reduced-density amorphous InGaZnO$_{4}$ (ρ = 5.53 g cm⁻³), Zn atom (bonded to 4 O; 2.01 Å from the defect) at an O vacancy (charge +2; the missing O was bonded to 2 Ga and 1 Zn; nearest metals Ga at 1.8 Å, Zn at 2.0 Å, Ga at 2.1 Å, Ga at 3.3 Å and Ga at 3.7 Å)
functional: r2SCAN meta-GGA
remark: such values missed their lab check; a learned potential made the glass; the sign means little, as η is near 1
⁶⁷Zn C_Q: 20.1 MHz
quadrupole asymmetry parameter η: 0.94

amorphous InZnO_x (In/Zn = 1/5), Zn atom (bonded to 4 O; 3.63 Å from the defect) at interstitial H (charge -1; as a hydroxyl; nearest metals Zn at 2.3 Å, Zn at 2.3 Å, Zn at 2.6 Å, Zn at 2.7 Å and Zn at 2.9 Å)
functional: LAK on r2SCAN geometries
remark: such values missed their lab check; a learned potential made the glass; it may ionize in a larger cell; metals trap two of the electrons, and in HSE06 such forms are almost never as stable as charge +1
⁶⁷Zn C_Q: 19.7 MHz

amorphous Ga-Zn oxide (Ga:Zn = 1:2), Zn atom (bonded to 4 O; 3.97 Å from the defect) at an O vacancy holding one H (charge -1; as H on metal; the missing O was bonded to 4 Zn; nearest metals Zn at 1.6 Å, Zn at 1.8 Å, Zn at 1.9 Å, Zn at 2.1 Å and Zn at 2.9 Å)
functional: r2SCAN meta-GGA
remark: such values missed their lab check; a learned potential made the glass; it may ionize in a larger cell; metals trap two of the electrons, and in HSE06 such forms are almost never as stable as charge +1
⁶⁷Zn C_Q: 22.3 MHz
quadrupole asymmetry parameter η: 0.32

amorphous multicomponent oxide with In, Ga and Zn cations in a mole ratio of 2:1:1, Zn atom (bonded to 4 O; 3.22 Å from the defect) at an O vacancy holding two H (charge 0; as two H on metals; the missing O was bonded to 2 In and 2 Zn; nearest metals Zn at 2.0 Å, In at 2.1 Å, In at 2.2 Å, Zn at 2.5 Å and Zn at 3.4 Å)
functional: LAK on r2SCAN geometries
remark: such values missed their lab check; a learned potential made the glass
⁶⁷Zn C_Q: 15.1 MHz

amorphous InZnO_x (In/Zn = 1/1), Zn atom (bonded to 4 O; 2.59 Å from the defect) at an O vacancy holding two H (charge 0; as two H on metals; the missing O was bonded to 4 In; nearest metals In at 2.1 Å, In at 2.2 Å, In at 2.2 Å, In at 2.3 Å and Zn at 3.5 Å)
functional: LAK on r2SCAN geometries
remark: such values missed their lab check; a learned potential made the glass
⁶⁷Zn C_Q: 23.6 MHz

amorphous multicomponent oxide with In, Ga and Zn cations in a mole ratio of 4:2:3, Zn atom (bonded to 5 O; 3.88 Å from the defect) at interstitial H (charge -1; as H on metal; nearest metals In at 1.7 Å, In at 2.1 Å, Zn at 2.9 Å, Ga at 3.0 Å and In at 3.1 Å)
functional: r2SCAN meta-GGA
remark: such values missed their lab check; a learned potential made the glass; usually not the lowest form at this charge
⁶⁷Zn C_Q: -10.1 MHz
quadrupole asymmetry parameter η: 0.65

amorphous multicomponent oxide with In, Ga and Zn cations in a mole ratio of 1:3:6, Zn atom (bonded to 4 O; 3.81 Å from the defect) at an O vacancy holding two H (charge 0; as two H on metals; the missing O was bonded to 1 Ga and 3 Zn; nearest metals Zn at 2.0 Å, Zn at 2.1 Å, Ga at 2.6 Å, Zn at 2.8 Å and Zn at 3.3 Å)
functional: LAK on r2SCAN geometries
remark: such values missed their lab check; a learned potential made the glass
⁶⁷Zn C_Q: -31.4 MHz

amorphous multicomponent oxide with In, Ga and Zn cations in a mole ratio of 1:1:2, Zn atom (bonded to 4 O at 1.91 to 1.99 Å), quenched sample no. 1, free of defects
functional: LAK on r2SCAN geometries
remark: such values missed their lab check; a learned potential made the glass
⁶⁷Zn C_Q: 23.5 MHz